Calculated properties

crystal, symmetry, method, K0 [GPa]
Ti₅Ga₂As, "Amm2, #38", r2SCAN, 134
MgPd8, I4/mmm, r2SCAN, 168